DFT results

* LiEu4(CN2)3I3 (P63/mmc): r²SCAN+U magnetic transition temperature (MFA) 10 K, Curie–Weiss θ 10 K, magnon energy bandwidth 1.2 meV
* TaFeB₃ (Cmcm): r²SCAN + SOC magnetic anisotropy constant K 0.16 MJ/m³, magnetic anisotropy energy (MAE) 0.045 meV per magnetic atom
* AgCuZnF₆ (P3̄1c), at a temperature of 300 K: r2SCAN phonon frequency below which 50% of the heat is carried 50 cm⁻¹, phonon frequency below which 90% of the heat is carried 146 cm⁻¹
* Sr₂TiO(PO₄)₂ (Cc), antisite Ti on the Sr sublattice (TiSr), Wyck. 4a, frac. coords. 0 0.38 0.5: r²SCAN with HSE06 band edges (remark: further charges may be stable) (+/0) defect level below the bottom of the conduction band 0.73 eV
* Ca₄Cu₃Zn₂P₅ (P6₃/mmc), hole carriers: r²SCAN + SOC (remark: The undoped crystal's own electrons and holes change the coefficient by 10 μV/K or more up to 10¹⁹ per cm³ at 300 K, up to 10¹⁹ at 600 K and up to 10²⁰ at 900 K, and the second set's often at heavier doping and lower temperature too. Those values hang on the gap, and on giving electrons and holes the same relaxation time. r2SCAN usually makes a gap too narrow. HSE06 gives these bands a gap of 0.59 eV) (S²σ/τ)_max at T = 900 K subject to abs(S) ≥ 100 μV/K 14 ×10¹⁰ W/(m K² s)
* Fe2(SO4)3 (R-3), at 300 K: r²SCAN+U lattice heat conductivity 1.8 W/m-K, κ_lat without phonon-isotope scattering 1.8 W/m-K, lattice thermal conductivity κL for 100 nm grains 1.6 W/m-K, lattice thermal diffusivity 0.88 mm²/s, heat-capacity-weighted anharmonic linewidth (% of frequency) 2.5
* 2D heterostructure PbBi₂Te₄/Bi₂Te₂S: r²SCAN+rVV10 interface dipole Δ -0.037 eV
* Mg₂SeS (P3m1): r2SCAN (remark: signs depend on the cell's orientation) SHG coefficient d33 -0.34 pm/V
* La₃Mg₃IrAu₂ (P6̄2m), 197Au Mössbauer spectrum: r2SCAN electric quadrupole splitting at the gold nucleus 2.34 mm/s, electric field gradient (EFG) Vzz at gold nuclei 22.1 ×10²¹ V/m², asymmetry parameter of the electric field gradient at Au 0.00
* FePtCu (P2₁/m): r2SCAN electric field gradient (EFG) Vzz at platinum nuclei 3.81 ×10²¹ V/m², asymmetry parameter of the electric field gradient at Pt 0.58
* Ca₂Fe₂Ni₁₅ (R3̄m): r²SCAN + SOC orbital magnetic moment of calcium with spins along c -0.002 μ_B, orbital magnetic moment of iron with spins along c 0.049 μ_B, m_orb(Ca) for M ∥ a -0.001 μ_B, m_orb(Fe) for M ∥ a 0.057 μ_B
* AgFeO₄ (P1̄): r²SCAN+U enthalpy of formation -0.62 eV atom⁻¹
* Ca₂Ir₂P (C2/c): r2SCAN electric field gradient (EFG) Vzz at iridium nuclei -37.8 ×10²¹ V/m², asymmetry parameter of the electric field gradient at Ir 0.89
* U₂N₂Se (P3̄m1): r2SCAN color coordinate a* 5, CIELAB b* -1, CIELAB chroma 6
* AgHgSI (P2₁2₁2₁): r²SCAN+rVV10 electric field gradient (EFG) Vzz at mercury nuclei -64.5 ×10²¹ V/m², asymmetry parameter of the electric field gradient at Hg 0.04, Hg quadrupolar coupling constant CQ (absolute value) 603 MHz, highest pure quadrupole resonance frequency of mercury 302 MHz
* TaNb2VTe8 (R3m): r²SCAN + SOC magnetic anisotropy energy (MAE) -3.4 meV per magnetic atom